DFT results

Compound & Symmetry & System & Method & Remark & Result \\
\hline
bare beta-Si$_{3}$N$_{4}$ (0001) & - & band of the antisymmetric C-H stretch of CH3 bonded to N (the 2nd highest in wavenumber of 3 such; one mode per cell) at the reacting site after the step SiMe3(NMe2) → SiMe3* + NMe2*, 1.5 nm² cell & GGA-PBEsol & the product may have lower forms & mean length of the stretching bonds 1.106 Å \\
Si-Si oxidation step for Si in HF/H$_{2}$O$_{2}$/H2O solution (cluster model: SiHF$_{2}$-SiH$_{3}$) & - & 3 further explicit waters, etchant at 1 mol/L, its parts already together, multistep oxidation & ωB97M-V/SMD//B3LYP-D4 & this method missed its lab check & Gibbs energy of the reactant complex relative to the separated reactants (25 °C) 19.3 kJ/mol; Gibbs energy of the intermediate relative to the separated reactants (adduct, 25 °C) 36.1 kJ/mol; Gibbs energy of the second transition state relative to the separated reactants (2 Si-O bonds form, Si-Si breaks and O-O breaks, 25 °C) 58.2 kJ/mol; Gibbs energy of the product complex relative to the separated reactants (25 °C) -552.8 kJ/mol \\
4H-carborundum & - & Y$_{Si}$ center, on the quasi-cubic site of Si, net spin 0 μB at charge +1 and 1 μB at charge 0 & DD-r2SCAN & the spin is unsure; may be a broken-symmetry spin state; such values missed their lab check & relaxation energy (charge +1, from the geometry of charge 0) 0.43 eV; Huang Rhys factor (charge +1, from the geometry of charge 0) 10; effective phonon energy (charge +1, along the +1/0 configuration coordinate) 35 meV; relaxation energy (charge 0, from the geometry of charge +1) 0.43 eV; Huang Rhys factor (charge 0, from the geometry of charge +1) 10; effective phonon energy (charge 0, along the +1/0 configuration coordinate) 36 meV \\
surface-bound CH$_{2}$CHC on aluminum-terminated Ni$_{2}$Al$_{3}$(10$\bar{1}$1) & - & - & RPBE//rev-vdW-DF2 & the same calculation in rev-vdW-DF2 missed its lab check & formation energy (against CH4(g) and H2(g)) 3.49 eV \\
elementary step *CH$_{3}$O → *CH$_{3}$ + *O on tetragonal-phase MoSi$_{2}$(110) with mixed Mo/Si termination & - & - & rev-vdW-DF2 & - & C-O distance in the transition state (breaking bond) 1.86 Å; magnitude of the transition state's imaginary frequency (rigid slab) 585 cm-1; net Bader charge on the adsorbate in the transition state -1.13 e; zero-point correction to the forward barrier -0.11 eV \\
P vacancy point defect near the junction of InP(001) and In$_{0.5}$Ga$_{0.5}$As lattice-coherent with it in the plane & - & 5.2 Å into the InP from interface 1, at a site bonded to 4 In & HSE06 & one site in one model; one charge is only metastable; this method missed its lab check; includes rebonding & mass-weighted displacement ΔQ between the charge states (+1/-1) 17.5 amu^½ Å \\
amorphous indium-gallium oxide (3:1 In:Ga) & - & O atom (bonded to 3 In; 2.76 Å from the defect) at interstitial H (charge +1; as a hydroxyl; nearest metals In at 2.4 Å, In at 2.4 Å, In at 2.8 Å, In at 2.9 Å and In at 2.9 Å) & LAK on r2SCAN geometries & such values missed their lab check; a learned potential made the glass & quadrupole coupling C_Q of ¹⁷O 3.04 MHz \\
Hf$_{0.5}$Zr$_{0.5}$O$_{2}$ with the monoclinic P21/c structure, Zn acceptors on 3.12% of the cation sublattice, O-site vacancies (1.56%) providing charge compensation & - & clamped to the polar phase's (111) plane at 0% biaxial strain, in its own lowest orientation, one quasi-random Zr16Hf15ZnO63 cell & LDA & not checked against measurements; the monoclinic phase is strongly distorted & energy relative to the polar Pca21 film 56.2 meV per formula unit \\
germanium (100)-(2×1) surface passivated with one OH and one H per dimer, OH groups in a line on one side of the dimer row & - & reaction O-H* + SiH(NMe2)3 → O-SiH(NMe2)2* + HNMe2 (first ligand exchange), 1.28 nm² cell & HSE06-D3(BJ)//r2SCAN+rVV10 & not checked against measurements & adsorption energy before reaction (negative if bound) -0.87 eV; reaction energy (from the separated reactants to the separated products) -1.03 eV; reaction energy (from the separated reactants to the separated products, at the best site found) -1.26 eV; reaction energy (from the separated reactants to the adsorbed products, before desorption) -1.20 eV; desorption energy of the gaseous product 0.18 eV \\
hafnon (hafnium(IV) silicate) & - & Co$_{Hf}$ center, charge 0, spin 5/2, about Cs symmetry, nucleus: Co with 6 O at 1.98 to 2.12 Å, part of the defect and with the most spin & r2SCAN on HSE06 geometries & - & net spin on the atom (in its Voronoi cell) 3.161 electrons \\
YCoSi2 & Cmcm & - & r²SCAN & not checked against measurements & ballistic conductance per area (across the (111) plane) 0.688 ×10¹⁵ S/m²; ballistic conductance per area (mean over all planes) 0.589 ×10¹⁵ S/m² \\
hydroxylated ($\bar{1}$11) surface of monoclinic ZrO$_{2}$ with 4.5 bridging OH groups per nm² & - & band of the bend of OH bonded to Hf and two Zr (the higher in wavenumber of 2 such; one mode per cell) at the reacting site after the step O-HfCl3* + H2O → O-HfCl2(OH)* + HCl (earlier: HfCl4 binds at O-H and loses Cl as HCl), 1.3 nm² cell & r2SCAN+rVV10 & such values missed their lab check in r2SCAN+rVV10; the product may have lower forms & harmonic wavenumber 874 cm-1; harmonic wavenumber with D in place of H 650 cm-1 \\